Calculations on a C atom (in C4H12N, which has no bond to the surface; bonded to 2 H, N and C; one of 2 alike) of reacted HNEt2 (turned into C4H12N (with H from the slab, with no bond to the surface)) on α-cristobalite SiO2(101) with 4.9 single silanols per nm² (coverage 0.61 per nm²) with r2SCAN on r2SCAN+rVV10 geometries (remark: other products may be lower) yield a ground-state Bader charge of C of 0.31 e, a final-state partial charge on C from Bader analysis, including the charge of the core hole of -0.78 e, a Bader electron gain ΔN of the adsorbate in response to core ionization (overestimates the transferred charge) of 0.08 and a range of initial-state C 1s core-level shifts among like atoms (max − min) of 0.22 eV. With r2SCAN on r2SCAN+rVV10 geometries, we obtain for a C atom (bonded to 2 O and C) of intact adsorbed tBuCOOH on pristine ruthenium (0001) substrate (surface coverage 0.99 nm⁻²) a ground-state Bader charge of C of 1.55 e, a final-state partial charge on C from Bader analysis, including the charge of the core hole of 0.35 e and a Bader electron gain ΔN of the adsorbate in response to core ionization (overestimates the transferred charge) of 0.90.